Simulation summary

SevenNet-l3i5 (machine-learned potential) predicts that Sn3Ag12Sb [Pmm2, no. 25] has an energy of formation of 0.0 eV/atom.

PBEsol predicts that a (10-10) surface slab of InN (t ≈ 12 Å, outermost In atoms replaced with Al) has a theoretical band gap of 0.5 eV.

PBE gives Ni4Fe3 [R3m, no. 160] an energy of formation of 0.0 eV/atom.

PBEsol gives the point defect Hg_Al (site 1 of 2) in AlGaInP3 [P3m1, no. 156] (1-in-6 replacement) a lattice constant a of 3.963 Å, a lattice constant c of 19.49 Å, a mean distance from the doped site to its 4 nearest neighbours of 2.516 Å and a change in volume per atom of 0.858 %.

MACE-MPA-0+D3(BJ) (machine-learned potential) gives beta-Li3AsO4 an energy of formation of -2.1 eV/atom. Measurements on it find a formation enthalpy of -1702.4 kJ/mol (298 K).

MACE-MPA-0 (machine-learned potential) gives the (100) surface of Al2GaAsSb2 [Imm2, no. 44] (film thickness 4.2 Å) a surface energy of 0.4 J/m2.

PBE predicts that the point defect Al_Si in diamond cubic Si (1-in-32 replacement) (remark: doubtful) has a substitution energy of 0.8 eV.

PBE+D3(BJ) gives HfZrS3Se [P3m1] a lattice constant a of 3.645 Å and a lattice constant c of 11.64 Å.

PBEsol gives Mn substituting for Ag in delafossite LuAgO2 [R-3m] (1 in 7) a net spin moment of the cell of 4 μB and a largest spin moment on one atom of 3.825 μB.

PBEsol predicts that the point defect V_Ge^{0} (site 3 of 3) in ZrGe3O8 [Pmmm, no. 47] (36-atom host supercell) has a net spin moment of the cell of 3.921 μB and a largest spin moment on one atom of 0.618 μB.

r2SCAN+rVV10 gives the point defect Ge_Al in MgGaAlO4 [R3m, no. 160] (1-in-4 replacement) (remark: doubtful: it includes the strain energy of another functional's geometry) a substitution energy of 5.0 eV.

SCAN predicts that the point defect Al_In^{0} (site 2 of 4) in ordered In0.5Al0.5N [P3m1, no. 156] (48-atom supercell, referenced to the pure elements) (remark: doubtful: it includes the strain energy of another functional's geometry) has a defect formation energy of -3.4 eV.